First-principles data

According to r2SCAN+rVV10, PdAuO<sub>2</sub> (No. 12) has a mean atomic volume of 13.7 Å3/atom.

At the r2SCAN+U level, MgFeGaO<sub>4</sub> (No. 91) shows an incompressibility of 191 GPa.